Calculated properties

Compound; Symmetry; Case; Theory; Remark; Specific surface energy [J m-2]
(110) AgNiSc2 surface; P4/mmm, tetragonal; 6.7 Å slab; r²SCAN+rVV10; -; 1.5
(100) B2C2Sr surface; P4/mbm, tetragonal; 8.1 Å slab; HSEsol+SOC; doubtful: it includes the strain energy of another functional's geometry; 2.1